First-principles data

Task: estimate the r2SCAN meta-GGA result for RbHS [I4/m].
Answer: mean atomic volume 22.9 A^3/atom

Q: What does rev-vdW-DF2 give for HfZr2TiN4 [Pmm2]?
A: The mean atomic volume is 11.3 A^3/atom.